DFT results

When MoZnBa2O6 (Fm-3m) is measured, a = 8.103 Å. At the GGA-PBE level, double perovskite MoZnBa$_{2}$O$_{6}$ shows a lattice parameter along the a axis of 8.180 angstrom.
According to GGA-PBEsol, P substituting for O (site 3 of 5) in SiO2 (space group C2) (1 in 16) has a lattice parameter along the a axis of 7.593 angstrom, a unit-cell edge length b of 12.09 angstrom, a c-axis lattice parameter of 5.028 angstrom, an average distance from the impurity site to the 2 nearest atoms of 2.227 angstrom and a change in average atomic volume of 0.210 %.
At the PBE+D3(BJ) level, MoNbS$_{3}$Se (space group Cm, monoclinic) shows a lattice parameter along the a axis of 12.02 angstrom, a unit-cell edge length b of 3.264 angstrom, a c-axis lattice parameter of 5.658 angstrom, a theoretical density of 5.509 g/cm^3, an avg. NN distance r$_{NN}$ of 2.436 angstrom and an interaxial angle β in the conventional cell of 98.64 deg.
At the GGA-PBEsol level, Sn$_{3}$Cu$_{2}$Au (space group P$\bar{1}$, triclinic) shows a lattice parameter along the a axis of 4.192 angstrom, a unit-cell edge length b of 5.177 angstrom and a c-axis lattice parameter of 11.08 angstrom.
According to GGA-PBEsol, Sn$_{\mathrm{As}}$ in AlGa$_{2}$P$_{2}$As (space group P3m1, trigonal) (substitution level 1/4) has a lattice parameter along the a axis of 3.909 angstrom, a c-axis lattice parameter of 9.731 angstrom, an average distance from the impurity site to the 4 nearest atoms of 2.576 angstrom and a change in average atomic volume of 2.069 %.
According to r²SCAN, Ag$_{\mathrm{Ir}}$ in CsCl-type GaIr (space group Pm$\bar{3}$m, cubic) (substitution level 1/16) has a lattice parameter along the a axis of 3.038 angstrom, an average distance from the impurity site to the 8 nearest atoms of 2.649 angstrom and a change in average atomic volume of 0.783 %.
At the GGA-PBE level, a 2D sheet of BiSnSbTe$_{4}$ shows a lattice parameter along the a axis of 4.400 angstrom and a thickness t measured between outermost atomic centres of 11.21 angstrom.
According to GGA-PBEsol, Bi substituting for Se in a sheet of PtSSe (1 in 12) has a lattice parameter along the a axis of 3.621 angstrom, a thickness t measured between outermost atomic centres of 2.957 angstrom, an average distance from the impurity site to the 3 nearest atoms of 2.717 angstrom and a relative change in area per atom of 0.359 %.